First-principles data

We ran r2SCAN meta-GGA on Mg2NiAu (P4/mmm) and found that its asymmetry parameter η of the Au EFG tensor is 0.00, its Au quadrupolar coupling constant C_Q (absolute value) is 71.5 MHz and its highest pure quadrupole resonance frequency of gold is 35.7 MHz.
We ran r2SCAN+rVV10 on RbTl2IrBr6 (Pmmn) and found that its asymmetry parameter η of the Rb EFG tensor is 0.11 and its asymmetry parameter η of the Tl EFG tensor is 0.06.
When manganese cobalt gold nitride (MnCo2AuN) (P4/mmm, No. 123) is calculated with r2SCAN meta-GGA, the asymmetry parameter η of the Co EFG tensor is 0.29.
We ran r2SCAN+rVV10 on the 121Sb Mössbauer spectrum of calcium gallium bismuth antimonide (Ca2GaBiSb) (Pmmn, No. 59) and found that its asymmetry parameter η of the Sb EFG tensor is 0.18.
We ran r2SCAN meta-GGA on scandium cobalt iridium boride (ScCoIr2B2) (Cmmm, No. 65) and found that its asymmetry parameter η of the Co EFG tensor is 0.30.
We ran r2SCAN meta-GGA on the Li-Ba-Cd compound Li2Ba2Cd (Immm, No. 71) and found that its asymmetry parameter η of the Li EFG tensor is 0.88, its Li quadrupolar coupling constant C_Q (absolute value) is 0.102 MHz and its highest pure quadrupole resonance frequency of lithium is 0.057 MHz.
When the La-Au-Ga compound La2Au2Ga (P4/mbm, No. 127) is calculated with r2SCAN meta-GGA, the asymmetry parameter η of the La EFG tensor is 0.30, the V_zz(Au) is 25.4 ×10²¹ V/m² and the asymmetry parameter η of the Au EFG tensor is 0.13.
We ran r2SCAN meta-GGA on the Mn-Fe-Ir compound MnFe2Ir (P4/mmm, No. 123) and found that its asymmetry parameter η of the Fe EFG tensor is 0.27.
When the Ba-Ca-Al compound BaCa2Al (P4/mmm, No. 123) is calculated with r2SCAN meta-GGA, the asymmetry parameter η of the Ba EFG tensor is 0.00, the asymmetry parameter η of the Ca EFG tensor is 0.00 and the asymmetry parameter η of the Al EFG tensor is 0.00.
When barium manganese selenide (BaMnSe3) (P6_3/mmc, No. 194) is calculated with r2SCAN+rVV10, the asymmetry parameter η of the Mn EFG tensor is 0.02.
When La4Al (C2/m) is calculated with r2SCAN meta-GGA, the asymmetry parameter η of the Al EFG tensor is 0.12.
When the Y-Zn-Ga compound Y3Zn3Ga (Imm2, No. 44) is calculated with r2SCAN meta-GGA, the asymmetry parameter η of the Ga EFG tensor is 0.15.
When the Mg-Rh-Pt compound Mg5Rh2Pt (Pbam, No. 55) is calculated with r2SCAN meta-GGA, the asymmetry parameter η of the Rh EFG tensor is 0.02, the V_zz(Pt) is 17.2 ×10²¹ V/m² and the asymmetry parameter η of the Pt EFG tensor is 0.38.
When lanthanum rhodium iridium boride (La2RhIr4B4) (Fmmm, No. 69) is calculated with r2SCAN meta-GGA, the asymmetry parameter η of the Rh EFG tensor is 0.51.
When the La-Mg-Ag compound La6MgAg (I4/mmm, No. 139) is calculated with r2SCAN meta-GGA, the asymmetry parameter η of the Mg EFG tensor is 0.00.
When Sr4Pt3Ge (Pmm2) is calculated with r2SCAN meta-GGA, the asymmetry parameter η of the Ge EFG tensor is 0.63 and the highest pure quadrupole resonance frequency of germanium is 1.71 MHz.
We ran r2SCAN meta-GGA on Au2GeP2 (C2/m, No. 12) and found that its asymmetry parameter η of the Ge EFG tensor is 0.05.
We ran r2SCAN meta-GGA on the Mg-Cu-Au compound MgCuAu2 (P4/mmm, No. 123) and found that its asymmetry parameter η of the Au EFG tensor is 0.00, its Au quadrupolar coupling constant C_Q (absolute value) is 75.2 MHz and its highest pure quadrupole resonance frequency of gold is 37.6 MHz.
We ran r2SCAN meta-GGA on FeIr5 (P2/m) and found that its asymmetry parameter η of the Fe EFG tensor is 0.23.
When strontium manganese tantalum oxide (Sr2MnTaO6) (P2_1/c, No. 14) is calculated with r2SCAN+U, the asymmetry parameter η of the Ta EFG tensor is 0.15.
We ran r2SCAN meta-GGA on AcZrAsO2 (Cmcm) and found that its asymmetry parameter η of the As EFG tensor is 0.02.
We ran r2SCAN meta-GGA on the Cr-Fe-Ir compound CrFeIr2 (Pmmm, No. 47) and found that its asymmetry parameter η of the Fe EFG tensor is 0.08.
We ran r2SCAN+rVV10 on MnAu2(CN)8·8H2O (P-1, No. 2) and found that its asymmetry parameter η of the Mn EFG tensor is 0.25.
When the La-Ir-Zn compound LaIrZn2 (Cmcm, No. 63) is calculated with r2SCAN meta-GGA, the asymmetry parameter η of the La EFG tensor is 0.15, the V_zz(Ir) is 33.1 ×10²¹ V/m² and the asymmetry parameter η of the Ir EFG tensor is 0.55.